Simulation summary

Rb2VSe3 (Fmmm) by r2SCAN+rVV10 => maximum local moment m_max 0.51 Bohr magnetons, magnetisation μ_0M 0.00 T, energy of the lowest non-ferromagnetic order relative to the ferromagnetic state -115 meV per magnetic atom
Ca8Gd15AuO32 (Cm) by DFT-r2SCAN (remark: the magnetic order is undecided) => maximum local moment m_max 6.86 Bohr magnetons, magnetisation μ_0M 0.59 T, energy of the lowest non-ferromagnetic order relative to the ferromagnetic state -1 meV per magnetic atom
Mg4NiO5 (P2/m) by r2SCAN+U => maximum local moment m_max 1.68 Bohr magnetons, magnetisation μ_0M 0.00 T, energy of the lowest non-ferromagnetic order relative to the ferromagnetic state -50 meV per magnetic atom
Al3CrO6 (P21/m) by r2SCAN+U => maximum local moment m_max 2.41 Bohr magnetons, magnetisation μ_0M 0.00 T, energy of the lowest non-ferromagnetic order relative to the ferromagnetic state -10 meV per magnetic atom
Mo3(P2O7)2 (P-1) by r2SCAN+U (remark: the magnetic order is undecided) => maximum local moment m_max 2.44 Bohr magnetons, magnetisation μ_0M 0.09 T, energy of the lowest non-ferromagnetic order relative to the ferromagnetic state -4 meV per magnetic atom
La3AlTiS7 (P63) by DFT-r2SCAN (remark: the magnetic order is undecided) => maximum local moment m_max 1.22 Bohr magnetons, magnetisation μ_0M 0.08 T, energy of the lowest non-ferromagnetic order relative to the ferromagnetic state 0.0 meV per magnetic atom
Zr6Ga3Si (Amm2) by DFT-r2SCAN => maximum local moment m_max 0.40 Bohr magnetons, magnetisation μ_0M 0.00 T, absolute spin polarisation at the Fermi level 0.00 %, energy of the lowest non-ferromagnetic order relative to the ferromagnetic state -11 meV per magnetic atom
orthorhombic LaMnO3 by DFT-HSE06 => maximum local moment m_max 3.29 Bohr magnetons, magnetisation μ_0M 0.00 T, energy of the lowest non-ferromagnetic order relative to the ferromagnetic state -6 meV per magnetic atom; vs experiment: ordered moment = 3.9 μB (perovskite, for Mn)
Cr11V4O24 (R3) by DFT-HSE06 => maximum local moment m_max 2.43 Bohr magnetons, magnetisation μ_0M 0.12 T, energy of the lowest non-ferromagnetic order relative to the ferromagnetic state -31 meV per magnetic atom
EuIr4B4 (P42/n) by DFT-r2SCAN (remark: the magnetic order is undecided) => maximum local moment m_max 6.62 Bohr magnetons, magnetisation μ_0M 0.00 T, absolute spin polarisation at the Fermi level 0.00 %, energy of the lowest non-ferromagnetic order relative to the ferromagnetic state -2 meV per magnetic atom
GdMg15PSe15 (I4mm) by DFT-r2SCAN (remark: the magnetic order is undecided) => maximum local moment m_max 0.90 Bohr magnetons, magnetisation μ_0M 0.02 T
Y16MnGa15O48 (P-1) by r2SCANh (remark: the magnetic order is undecided) => maximum local moment m_max 3.30 Bohr magnetons, magnetisation μ_0M 0.05 T